VNb2C2 (vanadium niobium carbide) in #166 | LDA (remark: doubtful: it includes the strain energy of another functional's geometry) | energy of formation: -0.55 eV per atom
AgSn2Sb3 (silver tin antimonide) in #9 | PET-OMat-S (machine-learned potential) | energy of formation: 0.04 eV per atom
TiNb3Si8 (titanium niobium silicide) in #8 | MACE-MPA-0 (machine-learned potential) | energy of formation: -0.49 eV per atom
SrPdP (strontium palladium phosphide) in #187 | r2SCAN | energy of formation: -1.12 eV per atom
BaCoNiP2 (barium cobalt nickel phosphide) in #119 | r²SCAN+rVV10 | energy of formation: -0.88 eV per atom
intermetallic TaIr2Ga in #139 | LDA | energy of formation: -0.57 eV per atom
BeCdSn2As4 (beryllium cadmium tin arsenide) in #121 | MACE-MPA-0 (machine-learned potential) | energy of formation: -0.14 eV per atom
Pd2P (palladium phosphide) in #225 | PET-OMat-S (machine-learned potential) | energy of formation: -0.43 eV per atom